Computed values

At the DFT (PBEsol) level, Al2NP in R3m (at 10 GPa) shows a lowest optical phonon at the zone centre (negative if imaginary) of 139.8 cm⁻¹.
At the hybrid DFT (HSE06) level, YZr2Rh2Pt in I4/mmm, no. 139 shows a volume of 19.0 Å³ per atom.
At the PET-OMat-S (machine-learned potential) level, Sr2FeO2F2 in I4/mmm (-1.2% uniaxial strain along [110]) (remark: without LO-TO splitting) shows a highest zone-center phonon of 501 cm⁻¹.
According to PET-OMAD-S (machine-learned potential), ordered CdGe0.5Si0.5As0.5P1.5 in P1, no. 1 has a formation energy of -0.13 eV per atom.
At the hybrid DFT (HSE06) level, Ga3Al2AsSb4 in Imm2 (+1.5% uniaxial strain along [010], other dimensions held) shows a computed band gap of 0.87 eV.
At the vdW-DF-cx level, Ca2La4CoNi3 in Cm, no. 8 (remark: doubtful: it includes the strain energy of another functional's geometry) shows a formation energy of -0.09 eV per atom.
At the SevenNet-l3i5 (machine-learned potential) level, B6P2AsSb3 in P3m1, no. 156 shows a volume of 15.2 Å³ per atom.
At the hybrid DFT (HSE06) level, Ta2Nb2CN in P3m1, no. 156 shows a computed band gap of 0.00 eV.
According to hybrid DFT (HSE06), LiSrCuF6 in P312 (+2.25% uniaxial strain along [1-100], other dimensions held) has a mean distance to the nearest neighbour of 1.967 Å, a shortest distance from F to its first shell of neighbours of 1.887 Å and a longest distance from F to its first shell of neighbours of 2.064 Å.
At the DFT (r2SCAN) level, MgCd4ZnSe6 in P3m1 shows a hole mass (harmonic mean over directions) of 0.341 m_e.
At the hybrid DFT (HSE06) level, ScRhZn2Cd2 in Imm2 shows a density of 8.174 g/cm³, a mean distance to the nearest neighbour of 2.721 Å, a lattice constant a of 5.132 Å, a lattice constant b of 5.411 Å, a lattice constant c of 7.365 Å and a mean distance from Zn to its 6 nearest neighbours of 2.602 Å.
According to DFT (r2SCAN), Be3ZnCd2S4Se2 in P1, no. 1 has a formation energy of -0.97 eV per atom.
According to DFT (r2SCAN), Si6CSn2Ge3 in C2 (+1.6% biaxial strain in the (001) plane) has a volume of 21.1 Å³ per atom.
According to PET-OMat-S+D3(BJ) (machine-learned potential), Sc5InAlN7 in R3m has a volume of 11.0 Å³ per atom.
According to hybrid DFT (HSE06), ordered Ga0.5Al0.5N in P3m1, no. 156 (-1.2% (10-10) biaxial strain) has a computed smallest direct gap of 4.330 eV.
At the hybrid DFT (HSE06) level, Ca3AlN3 in P4/mmm, no. 123 shows a lowest optical phonon at the zone centre (negative if imaginary) of 114.7 cm⁻¹.